Calculated properties

According to r²SCAN, Li3N(10-10) surface (P6/mmm) (9.4 Å film) (remark: doubtful: it includes the strain energy of another functional's geometry) has a surface energy of 0.56 J/m2. At the GGA-PBE level, a Mn atom occupying a Cu lattice site in Cu3Ni (Pm-3m) (16.7% Mn) shows a density of states within about 0.4 eV of the Fermi level of 0.394 states/eV per atom, a spin polarisation near the Fermi level of -4.51 %, a net spin moment of the cell of 4.477 μB and a largest spin moment on one atom of 3.396 μB. At the GGA-PBEsol level, a neutral La vacancy (next to 2 Au, 8 Pt and 8 Si) in La2Pt3AuSi4 (C2) (30-atom cell) shows a mean outward shift of the defect site's first shell of neighbours of -0.024 Å and a largest shift of a host atom of 0.103 Å. At the GGA-PBEsol level, TaNb3V2C6 (C2/m) (remark: without LO-TO splitting) shows a highest zone-center phonon frequency of 726 cm-1. At the PET-OMat-S (machine-learned potential) level, PtAuSn6Ge2 (P1) shows a bulk modulus of 55 GPa. At the Stillinger-Weber (force field) level, CdZnSSe (R3m) shows a volume of 23.8 Å³/atom. According to GGA-PBEsol, MnFeGaBi (Pmn21) has a density of states within about 0.2 eV of the Fermi level of 0.696 states/eV per atom, a spin polarisation near the Fermi level of -18.79 % and a largest spin moment on one atom of 2.570 μB. At the GGA-PBE level, a neutral Sc monovacancy in ScGaAl2O6 (R3) (40-atom cell) shows a mean outward shift of the defect site's first shell of neighbours of 0.119 Å and a largest shift of a host atom of 0.249 Å. As measured, NiSi (Pnma) has a work function of 4.84 eV (approximate value). At the GGA-PBE level, NiSi(010) surface (Pmmn) (6.5 Å film) shows a work function of 4.93 eV. According to PET-MAD-S 1.6 (machine-learned potential), YB4(100) surface (P4/mbm) (3.5 Å film) has a surface energy of 2.18 J/m2. At the GGA-PBE level, an As atom occupying a Te lattice site in pyrite-type MgTe2 (Pa-3) (1 in 16) (remark: doubtful) shows a net spin moment of the cell of 0.351 μB and a largest spin moment on one atom of 0.055 μB. According to GGA-PBEsol, Mg3H2Cl4 (I4/mmm) (remark: without LO-TO splitting) has a highest zone-center phonon frequency of 1677 cm-1. According to GGA-PBE, MnFe2Ni5 (Cmmm) (remark: doubtful: it includes the strain energy of another functional's geometry) has a formation energy of -0.04 eV/atom. At the GGA-PBEsol level, HfGeSnSiO8 (I-4m2) (remark: doubtful: the cell and its end members may not have kept one structure) shows an energy of mixing from HfGeSi2O8 and HfGeSn2O8 in the I-4m2 structure of -54.24 meV/atom. According to GGA-PBE, Ga2AlP3(11-20) surface (P3m1) (7.8 Å film) has an ionization energy of 5.51 eV. At the MACE-MPA-0 (machine-learned potential) level, TiNbSi4(110) surface (F222) (6.2 Å film) shows a surface energy of 2.28 J/m2.